Computed values

[PBEsol] ordered Fe2Sb0.25As0.75 [I4mm]: net moment = 1.1 μB per atom